Computed values

Task: estimate the SCAN+rVV10 result for a (100) film of PtNb (slab thickness of about 9 Å).
Answer: density of electronic states g(E) within roughly 0.2 eV on either side of the Fermi level 0.950 states/eV per atom

Q: What does DFT-LDA give for a (110) film of Pd₂RuHf₃ (about 9 Å thick, with platinum in place of the outermost palladium)?
A: The density of electronic states g(E) within roughly 0.2 eV on either side of the Fermi level is 0.778 states/eV per atom.

Task: estimate the GGA-PBEsol result for the (10-10) face of AgPt₃Ca₄ in R-3m (4.3 Å thick film).
Answer: density of electronic states g(E) within roughly 0.2 eV on either side of the Fermi level 0.435 states/eV per atom

Q: What does HSE12 give for In₂Pt₄YCa in P-6m2?
A: The density of electronic states g(E) within roughly 0.2 eV on either side of the Fermi level is 0.349 states/eV per atom.

Q: What does HSE give for Ni₈N in Fm-3m (remark: doubtful: the cells may be in different spin or electronic states, so their differences needn't come from the stated change)?
A: The density of electronic states g(E) within roughly 0.2 eV on either side of the Fermi level is 0.326 states/eV per atom and the spin polarization near EF is -69.08 %.

Q: What does GGA-PBEsol give for Mg₃Sr₄ in I4/mmm?
A: The density of electronic states g(E) within roughly 0.2 eV on either side of the Fermi level is 0.868 states/eV per atom.

Q: What does GGA-PBEsol give for the (101) face of Ag₂Gd in I4/mmm (13.7 Å thick film)?
A: The density of electronic states g(E) within roughly 0.2 eV on either side of the Fermi level is 0.968 states/eV per atom, the spin polarization near EF is -42.54 % and the largest single-site spin moment (m_max) is 7.022 μB.

Q: What does r2SCAN+D3(BJ) give for the (001) face of VFrTe₂ in C2/c (11.3 Å thick film) (remark: doubtful: the cell's symmetry or starting geometry may have kept it from a lower structure)?
A: The density of electronic states g(E) within roughly 0.2 eV on either side of the Fermi level is 0.336 states/eV per atom and the spin polarization near EF is 100 %.

Task: estimate the TM result for a sheet of MnTi₂Te₆ in C2/m (1L nanosheet).
Answer: density of electronic states g(E) within roughly 0.2 eV on either side of the Fermi level 0.437 states/eV per atom, spin polarization near EF 8.30 % and largest single-site spin moment (m_max) 3.076 μB

Task: estimate the r2SCAN+SOC result for the (100) face of InAg₄Au in C2/m (13.0 Å thick film).
Answer: density of electronic states g(E) within roughly 0.2 eV on either side of the Fermi level 0.267 states/eV per atom

Task: estimate the rVV10 result for a sheet of SnHf₃Se₆Te₂ in Cm (1L nanosheet).
Answer: density of electronic states g(E) within roughly 0.2 eV on either side of the Fermi level 0.253 states/eV per atom

Q: What does GGA-PBEsol give for the (11-20) surface of Hf2ZnN in R-3m (9.6 Å film)?
A: The density of electronic states g(E) within roughly 0.2 eV on either side of the Fermi level is 0.497 states/eV per atom.